| crystal | case | theory | remark | result |
|---|---|---|---|---|
| the reaction SiH3Cl* → SiH2Cl* + H* on Si-terminated MnP-type RhSi(011) (axes b < a < c) precovered with 8.8 Cl per nm² | 1.58 nm² cell | harmonic transition-state theory on r2SCAN+rVV10//rev-vdW-DF2 | the same calculation in rev-vdW-DF2 missed its lab check on clean surfaces' barriers; the layer rearranges into a higher form than its reference, and a lower one may exist; an adsorbed state may be short-lived | lg(k_rev/s⁻¹) at 300 °C, site-normalised, unit coverages -0.7 |
| reaction Cu(P(CH3)3)(acac)* → Cu(CH3C(O)CHC(CH2)O)(P(CH3)3)* + H* on Al/Cu-terminated η2-CuAl(001) (axes b < c < a) | acac: acetylacetonate | harmonic transition-state theory on optB88-vdW//rev-vdW-DF2 | the same calculation in rev-vdW-DF2 missed its lab check on barriers; a bond is so stretched that an adsorbate may be little more than its pieces | lg(k_rev/s⁻¹) at 300 °C, site-normalised, unit coverages 1.4 |
| the reaction SiH3CH3* → SiH2CH3* + H* on Ru/Si-terminated CsCl-type RuSi(110) precovered with 3.1 PF3 per nm² | 0.97 nm² cell | harmonic transition-state theory on rev-vdW-DF2 | this method missed its lab check on clean surfaces' barriers | lg(k_rev/s⁻¹) at 300 °C, site-normalised, unit coverages 9.5; log10(reaction probability per collision from the gas) at 300 °C, site blocking by the layer ignored 0.0 |
| reaction RhCp(CO)2* + H* → Rh(CO)2* + CpH* on Rh(111) | - | harmonic transition-state theory on optB88-vdW//rev-vdW-DF2 | the same calculation in rev-vdW-DF2 missed its lab check on barriers; a ligand is bound by another atom than usual; the path may rise further; only an estimate, as no saddle converged | lg(k_rev/s⁻¹) at 300 °C, site-normalised, unit coverages 9.7 |
| dissociation of adsorbed SiICH3 into adsorbed SiCH3 and I on Mo(110) | - | harmonic transition-state theory on r2SCAN+rVV10//rev-vdW-DF2 | the same calculation in rev-vdW-DF2 missed its lab check on barriers; no saddle, as the path falls straight to the products; a reactant or product has no intact minimum | lg(k_rev/s⁻¹) at 300 °C, site-normalised, unit coverages -9.8 |
| reaction HCl* → Cl* + H* on Al-terminated RuAl(100) precovered with 5.6 Cl per nm² | 1.07 nm² cell | harmonic transition-state theory on r2SCAN+rVV10//rev-vdW-DF2 | the same calculation in rev-vdW-DF2 missed its lab check on clean surfaces' barriers; the search may have missed a lower arrangement of the layer | lg(k_rev/s⁻¹) at 300 °C, site-normalised, unit coverages -0.3 |
| SiH2I2(ads) → SiHI2(ads) + H(ads) on CoSi2(111) (Si termination, Co precoverage 5.4 nm⁻²) | 1.12 nm² cell | harmonic transition-state theory on rev-vdW-DF2 | this method missed its lab check on clean surfaces' barriers; no saddle was found on the path | lg(k_rev/s⁻¹) at 300 °C, site-normalised, unit coverages 7.1; base-10 logarithm of the reactive sticking coefficient at 300 °C 0.0 |
| surface reaction HCOOH_ads → CHOH_ads + O_ads on Ru(0001) with 2.0 × 10¹⁴ cm⁻² of preadsorbed CH2CHCHCH2 | 1.02 nm² cell | harmonic transition-state theory on RPBE//rev-vdW-DF2 | an adsorbed state may be short-lived | lg(k_rev/s⁻¹) at 300 °C, site-normalised, unit coverages 4.5 |
| surface reaction CH3CHCH2NCH3* → CH3CHCHNCH3* + H* over θ-CuAl2(101) (Al/Cu termination) | - | harmonic transition-state theory on RPBE//rev-vdW-DF2 | - | lg(k_rev/s⁻¹) at 300 °C, site-normalised, unit coverages 3.7 |
| elementary step SiH3CH3* → SiH2CH3* + H* on the Si termination of tetragonal MoSi2(112) at 5.6 nm⁻² I precoverage | 1.24 nm² cell | harmonic transition-state theory on RPBE//rev-vdW-DF2 | the layer rearranges into a higher form than its reference, and a lower one may exist; the surface itself rearranges; the barrier may be far too high, as the path may not begin at the reactant's lowest pose; the search may have missed a lower arrangement of the layer | lg(k_rev/s⁻¹) at 300 °C, site-normalised, unit coverages 6.1 |
| Al(CH3)2* → Al(CH3)* + CH3* on the Al/Co-terminated CoAl(110) surface with 14.3 preadsorbed Al atoms/nm² | 0.91 nm² cell | harmonic transition-state theory on r2SCAN+rVV10//rev-vdW-DF2 | the same calculation in rev-vdW-DF2 missed its lab check on clean surfaces' barriers; no saddle, as the path falls straight to the products; the slab's lower magnetic state isn't used | lg(k_rev/s⁻¹) at 300 °C, site-normalised, unit coverages 2.4 |
| reaction Ni(iPr-amd)2* + H* → Ni(iPr-amd)* + HiPr-amd* on Ni/Si-terminated NiSi(010) (axes b < a < c) | HiPr-amd: N,N'-diisopropylacetamidine, iPr-amd: N,N'-diisopropylacetamidinate | harmonic transition-state theory on optB88-vdW//rev-vdW-DF2 | the same calculation in rev-vdW-DF2 missed its lab check on barriers; the barrier may be far too high, as the path may not begin at the reactant's lowest pose; only an estimate, as no saddle converged | lg(k_rev/s⁻¹) at 300 °C, site-normalised, unit coverages -15.7 |
| surface reaction Ni(tmeda)Cl2(a) + AlI3(a) → Ni(tmeda)Cl(a) + AlClI3(a) on a slab of Al-terminated NiAl(100) | tmeda: tetramethylethylenediamine | harmonic transition-state theory on rev-vdW-DF2 | this method missed its lab check on barriers; an adsorbate has partly split; the barrier may be far too high, as the path may not begin at the reactant's lowest pose; only an estimate, as no saddle converged; further bonds break past the saddle | lg(k_rev/s⁻¹) at 300 °C, site-normalised, unit coverages 5.8 |
| reaction Ir(cod)(Cp)* → Ir(Cp)* + cod* on Ir(211) | cod: 1,5-cyclooctadiene | harmonic transition-state theory on r2SCAN+rVV10//rev-vdW-DF2 | the same calculation in rev-vdW-DF2 missed its lab check on barriers; the barrier may be far too high, as the path may not begin at the reactant's lowest pose; only an estimate, as no saddle converged | lg(k_rev/s⁻¹) at 300 °C, site-normalised, unit coverages -44.3; base-10 logarithm of the reactive sticking coefficient at 300 °C -5.9 |
| elementary step Al(CH3)3* → Al(CH3)2* + CH3* on IrAl(110) (Al/Ir termination) precovered with 7.8 CH3 per nm² | 1.02 nm² cell | harmonic transition-state theory on RPBE//rev-vdW-DF2 | an adsorbed state may be short-lived; the surface itself rearranges; the layer rearranges into a higher form than its reference, and a lower one may exist; getting through the layer probably has a higher barrier; no saddle was found on the path | lg(k_rev/s⁻¹) at 300 °C, site-normalised, unit coverages 8.5 |
| reaction Si2H6* → 2 SiH3* on Si-terminated PtSi(011) (axes b < a < c) precovered with 17.7 Pt per nm² | 1.58 nm² cell | harmonic transition-state theory on rev-vdW-DF2 | this method missed its lab check on clean surfaces' barriers; a bond is so stretched that an adsorbate may be little more than its pieces; only an estimate, as no saddle converged; may be too fast, as any rise to the separated fragments isn't counted; a reactant or product has no intact minimum | lg(k_rev/s⁻¹) at 300 °C, site-normalised, unit coverages -15.4 |
| SiH2Cl2* → SiHCl2* + H* on NbSi2(10-12), Si-terminated, 7.8 CH3 nm⁻² precoverage | 1.53 nm² cell | harmonic transition-state theory on RPBE//rev-vdW-DF2 | the surface itself rearranges; the layer rearranges into a higher form than its reference, and a lower one may exist; may include a further rebuilding of the surface; the barrier may be far too high, as the top wasn't joined to the reactant; no saddle, as the path falls straight to the products | lg(k_rev/s⁻¹) at 300 °C, site-normalised, unit coverages -2.0 |
| the reaction TaCl* → Ta* + Cl* on Si-terminated TaSi2(10-12) precovered with 15.7 Si per nm² | 1.53 nm² cell | harmonic transition-state theory on rev-vdW-DF2 | this method missed its lab check on clean surfaces' barriers; the surface itself rearranges; the layer rearranges into a lower form than its reference; an adsorbed state may be short-lived; the layer has a lower arrangement that the search missed; the layer rearranges into a higher form than its reference, and a lower one may exist; the layer is metastable; only an estimate, as no saddle converged | lg(k_rev/s⁻¹) at 300 °C, site-normalised, unit coverages 11.6 |
| reaction CoCp2* → Co(cyclo[CCHCHCHCH])(Cp)* + H* on Co/Si-terminated CoSi(100) | - | harmonic transition-state theory on RPBE//rev-vdW-DF2 | an adsorbate's ring lies on the surface, and has nearly left its metal | lg(k_rev/s⁻¹) at 300 °C, site-normalised, unit coverages 10.2 |
| SiBr3CH3(ads) → SiBr3(ads) + CH3(ads) on ScSi(010) (Sc/Si termination, cell axes c < a < b) | - | harmonic transition-state theory on optB88-vdW//rev-vdW-DF2 | the same calculation in rev-vdW-DF2 missed its lab check on barriers; it probably has a faster way to split; only an estimate, as no saddle converged; a reactant or product has no intact minimum | lg(k_rev/s⁻¹) at 300 °C, site-normalised, unit coverages 4.0 |
| reaction Ti(CH3)Cp2* → TiCp2* + CH3* on Si/Ti-terminated Ti5Si3(0001) | - | harmonic transition-state theory on RPBE//rev-vdW-DF2 | the program warned about an electronic state | lg(k_rev/s⁻¹) at 300 °C, site-normalised, unit coverages 1.2 |
| reaction SiH2Cl2* → SiHCl2* + H* on Si-terminated tetragonal WSi2(112) precovered with 4.8 CH3 per nm² | 1.24 nm² cell | harmonic transition-state theory on RPBE//rev-vdW-DF2 | the surface itself rearranges; the layer rearranges into a higher form than its reference, and a lower one may exist; the saddle is mainly another motion than the bond's breaking | lg(k_rev/s⁻¹) at 300 °C, site-normalised, unit coverages 3.8 |